| formula | space group | case | theory | remark | volume [Å³ per atom] |
|---|---|---|---|---|---|
| RhAg₄ | I4/m | +1.2% uniaxial strain along [001] | PET-OMat-S (machine-learned potential) | - | 17 |
| CsPbInCl₆ | P312 | - | DFT (PBEsol) | - | 36 |
| Zr₃FeRh₂ | P4/mmm | - | HSE03 | doubtful | 18 |
| KLi2Bi | R-3m | - | PET-OMAD-S+D3(BJ) (machine-learned potential) | - | 26 |
| Al4AsS3 | I4/mmm | +2.4% uniaxial strain along [001] | r²SCAN+rVV10 | - | 17 |
| Bi₅SbO₈S | P1 | - | DFT (PBEsol) | - | 18 |
| Ga4P3As | P-43m | - | GFN1-xTB (tight binding) | - | 23 |
| CaBi₂O₄ | C2/m | - | HSE06+D3(BJ) | - | 16 |
| LaBiO2S | I4mm | - | SCAN+rVV10 | - | 18 |
| WMo₂Se₂Te₄ | P3m1 | - | DFT-LDA | - | 23 |
| ordered AlAs₀.₅Sb₀.₅ | Pmn2₁ | at 6 GPa | PET-OMAD-S (machine-learned potential) | - | 24 |
| NaSc₂BiO₆ | R3 | - | revPBE0+SOC | - | 13 |
| Co₂Al₂Si | P-3m1 | - | r²SCAN-L | - | 13 |
| SnReS4 | Cm | - | DFT-LDA | - | 19 |
| Rb₂LuSbTe₄ | P2/m | - | optB88-vdW | - | 37 |
| Hg3S2Se | Immm | - | HSE06 hybrid DFT | - | 22 |